DFT results

Li7Sn2 (space group Cmmm) (+1% uniaxial strain along [010]) was studied in LDA, where its density of states within about 0.4 eV of the Fermi level equals 0.167 states/eV per atom.
Co9Mg5P7 (space group No. 174) (uniaxial strain ε = -2% along [0001]) was studied in LDA, where its density of states within about 0.4 eV of the Fermi level equals 0.626 states/eV per atom.
Within PBEsol, Al2GeNi9 (space group No. 164) (remark: doubtful) is found to have a density of states within about 0.4 eV of the Fermi level of 0.795 states/eV per atom and a spin polarisation near the Fermi level of -20.43 %.
RhRu11 (space group No. 25) was studied in WC, where its density of states within about 0.4 eV of the Fermi level equals 0.878 states/eV per atom.
ordered Pt2Ge0.25Si0.75 (space group No. 10) (-0.5% (001) biaxial strain) was studied in PBEsol, where its density of states within about 0.4 eV of the Fermi level equals 0.256 states/eV per atom, its energy relative to the unstrained cell equals 0.902 meV/atom and its mean in-plane stress, positive in tension equals -1.837 GPa.
Within PBEsol, Se4VZr (space group No. 7) (-3.6% biaxial strain parallel to (001), zero out-of-plane strain) is found to have a density of states within about 0.4 eV of the Fermi level of 0.383 states/eV per atom, a spin polarisation near the Fermi level of 62.83 %, a largest spin moment on one atom of 1.063 μB, an energy relative to the unstrained cell of 29.93 meV/atom and a mean in-plane stress, positive in tension of -6.603 GPa.
CsN6W2 (space group No. 227) (under an applied pressure of 10 GPa) was studied in r²SCAN, where its density of states within about 0.4 eV of the Fermi level equals 0.893 states/eV per atom.
Hf2NbO8W (space group No. 8) was studied in r2SCAN+D3(BJ)-ATM (remark: doubtful), where its density of states within about 0.4 eV of the Fermi level equals 0.200 states/eV per atom.
S4TaW (space group No. 10) was studied in PBE+D3(BJ), where its density of states within about 0.4 eV of the Fermi level equals 0.435 states/eV per atom.
Si2CGe (space group P3m1) (+1% biaxial strain in the (0001) plane) was studied in PBEsol, where its density of states within about 0.4 eV of the Fermi level equals 0.219 states/eV per atom, its energy relative to the unstrained cell equals 1.254 meV/atom and its mean in-plane stress, positive in tension equals 1.393 GPa.
MoO6Re (space group No. 90) was studied in PBEsol (remark: doubtful), where its density of states within about 0.4 eV of the Fermi level equals 0.150 states/eV per atom.
NbW2ReS8 (space group Pmm2) (-2.4% biaxial strain in the (010) plane) was studied in TPSS, where its density of states within about 0.4 eV of the Fermi level equals 0.372 states/eV per atom.